Computed values

HSE06 run on rhodochrosite (MnCO3) (space group R-3c) finished: calculated widest band gap in the vicinity of the Fermi level = 5.440 eV, calculated occupied-unoccupied gap = 5.440 eV, highest spin magnetic moment among all atomic sites = 4.609 μB; vs experimental value: ordered moment = 5 μB (calcite, for Mn)
HSEsol run on WMo₃S₈ (space group Pmm2), substitutional Cr on the Mo site (CrMo) (site 3 of 3), 8.33% Cr (remark: doubtful) finished: calculated widest band gap in the vicinity of the Fermi level = 1.153 eV, calculated occupied-unoccupied gap = 1.153 eV
HSEsol run on rutile TiO₂ (space group P4₂/mnm), neutral Ti-site vacancy (VTi), 24-atom cell finished: calculated widest band gap in the vicinity of the Fermi level = 1.580 eV, calculated occupied-unoccupied gap = 1.436 eV, total spin magnetic moment of the cell = 4 μB, highest spin magnetic moment among all atomic sites = 0.939 μB; vs experimental value: undoped TiO2 (rutile, P42/mnm): band gap = 3.05 eV (298 K)
optB88-vdW run on Rb₂MoO₄ (space group P1̄) finished: calculated widest band gap in the vicinity of the Fermi level = 4.327 eV, calculated occupied-unoccupied gap = 4.327 eV